DFT results

| formula | space group | system | measured | theory | result |
|---|---|---|---|---|---|
| CrNi5 | P-62m | - | - | PBEsol | formation energy 0.00 eV/atom |
| AuCaZn₃ | I4mm, No. 107 | - | - | PET-OMAD-S (machine-learned potential) | formation energy -0.37 eV/atom |
| cubic dicalcium silicide | - | +3% [001] uniaxial strain | unstrained Ca2Si (Pnma): band gap = 0.9 eV (298 K, from conductivity slope or optical absorption edge, not stated which) | M05 | calculated band gap 1.63 eV |
| Cu5Sn | C2/m | - | - | PBEsol | lattice constant a 8.281 Å; lattice constant b 3.729 Å; lattice constant c 5.307 Å; density 9.315 g/cm³; mean distance to the nearest neighbour 2.533 Å; β of the conventional cell 108.3 ° |